First-principles data

crystal, space group, theory, remark, result
IrAgTeO6, "P-31c, #163", DFT-r2SCAN, "may be too low, without LO-TO splitting", high-frequency edge of the phonon DOS 654 cm^-1
HfBiCa2O6, "R3, #146", DFT-r2SCAN, "may be too low, without LO-TO splitting", high-frequency edge of the phonon DOS 677 cm^-1
hafnium dodecaboride (HfB12), "Fm-3m, #225", DFT-r2SCAN, -, "high-frequency edge of the phonon DOS 1112 cm^-1; average phonon wavenumber 636 cm^-1; θ_D (from mean phonon frequency) 1221 K; widest gap in the phonon density of states 69 cm^-1; zero-point energy (ZPE) 118.4 meV per atom; constant-volume specific heat (Cv, 298 K) 0.532 J g⁻¹ K⁻¹"
chromium antimony triselenide (CrSbSe3), "P21/m, #11", r²SCAN+rVV10, "may be too low, without LO-TO splitting", high-frequency edge of the phonon DOS 265 cm^-1